First-principles data

| Compound | System | Theory | Remark | Δ(E<sub>vac</sub> − E<sub>VBM</sub>) relative to the bare film (bulk VBM, mean of the two faces) [eV] |
|---|---|---|---|---|
| m-HfO<sub>2</sub> (-101) slab in vacuum (P21/c, 8 cation layers) | HF adsorbed on both faces, 1 per 35 Å² on each | one-shot HSE06 on r2SCAN+rVV10 orbitals and geometries | not checked against measurements; sensitive to the arrangement of H | 0.63 |